First-principles data

[PET-OMat-S (machine-learned potential)] Zr2Co2Cu (C2/c): lowest Γ-point phonon frequency excluding acoustic modes (imaginary reported as negative) = 86.23 1/cm
[N12] KIn3P2Te2 (P-4m2): lowest Γ-point phonon frequency excluding acoustic modes (imaginary reported as negative) = 18.34 1/cm
[LDA] PbCd2SSe2 (Cm): lowest Γ-point phonon frequency excluding acoustic modes (imaginary reported as negative) = 26.90 1/cm
[r²SCAN+D3(BJ)] beta-indium monoselenide: lowest Γ-point phonon frequency excluding acoustic modes (imaginary reported as negative) = 16.83 1/cm
[PBEsol+D3(BJ)] montroydite (mercuric oxide), uniaxial [100] strain of -1.5% (remark: doubtful: it relaxed to a cell whose proportions differ from the given one's by over 8%): lowest Γ-point phonon frequency excluding acoustic modes (imaginary reported as negative) = 40.36 1/cm
[MACE-MPA-0 (machine-learned potential)] HfZr4MoSi4 (P4/m): lowest Γ-point phonon frequency excluding acoustic modes (imaginary reported as negative) = 78.23 1/cm
[GGA-PBEsol] CrV2CN2 (I4/mmm) (remark: not the ground state): lowest Γ-point phonon frequency excluding acoustic modes (imaginary reported as negative) = 93.58 1/cm
[PET-OMAD-S (machine-learned potential)] Ba2PbS3 (P-3m1): lowest Γ-point phonon frequency excluding acoustic modes (imaginary reported as negative) = 35.64 1/cm